amorphous 1:4:1 indium-gallium-zinc oxide, O atom (bonded to 2 Ga and 1 Zn; 2.84 Å from the defect) at interstitial H (charge -1; as H on metal; nearest metals Ga at 1.7 Å, Zn at 1.9 Å, Ga at 2.5 Å, Ga at 2.6 Å and Ga at 3.2 Å) | r²SCAN (remark: not checked against measurements; a learned potential made the glass; usually not the lowest form at this charge; without the cell's charged background, about 0.2 eV higher per unit of positive charge; with the core hole its sign may differ) | initial-state O 1s binding energy relative to the average for oxygen in the defect-free film: -0.06 eV | initial-state chemical shift of the O 1s XPS binding energy from the same atom's defect-free value: 0.11 eV